Calculated properties

[DFT-HSE06] germanium, iron interstitial defect (Feᵢ), at the measured lattice, charge +1, spin 3/2, about C3v symmetry, nucleus: Ge with 4 Ge at 2.45 to 2.52 Å and 1 Fe at 2.52 Å, 2.52 Å from the atom with the most spin, mean of 3 alike (remark: the isotropic part lacks core polarization): smallest-magnitude principal value of the ⁷³Ge hyperfine tensor = -0.13 MHz, ⁷³Ge hyperfine principal value A_2 (ordered by magnitude) = -1.46 MHz, ⁷³Ge A-tensor eigenvalue of largest magnitude = -1.58 MHz
[DFT-HSE06] α-Al2O3 (space group R-3c), Cl on O's site next to Ge on Al's site, charge -1, spin 1/2, about C1 symmetry, nucleus: Ge with 3 O at 2.01 to 2.10 Å and 1 Cl at 2.65 Å, part of the defect and with the most spin (remark: the isotropic part lacks core polarization): smallest-magnitude principal value of the ⁷³Ge hyperfine tensor = -62.2 MHz, ⁷³Ge hyperfine principal value A_2 (ordered by magnitude) = 67.5 MHz, ⁷³Ge A-tensor eigenvalue of largest magnitude = 67.5 MHz
[DFT-HSE06] tetragonal germania, chromium substituting for germanium (CrGe), charge +1, spin 1/2, about D2h symmetry, nucleus: Ge with 6 O at 1.87 to 1.96 Å, 3.46 Å from the atom with the most spin, mean of 4 alike (remark: the isotropic part lacks core polarization): smallest-magnitude principal value of the ⁷³Ge hyperfine tensor = -2.89 MHz, ⁷³Ge hyperfine principal value A_2 (ordered by magnitude) = -2.90 MHz, ⁷³Ge A-tensor eigenvalue of largest magnitude = -3.63 MHz
[DFT-HSE06] zinc-blende Si₀.₅Ge₀.₅ (space group F-43m), silicon vacancy defect adjacent to tin substituting for germanium (VSi–SnGe), an ordered alloy, charge 0, spin 1, about C3v symmetry, nucleus: Ge with 4 Si at 2.39 to 2.41 Å, 4.01 Å from the atom with the most spin, mean of 6 alike (remark: the ground state is unsure; probably depends on the cell's size; the isotropic part lacks core polarization): smallest-magnitude principal value of the ⁷³Ge hyperfine tensor = -1.43 MHz, ⁷³Ge hyperfine principal value A_2 (ordered by magnitude) = -1.48 MHz, ⁷³Ge A-tensor eigenvalue of largest magnitude = -4.28 MHz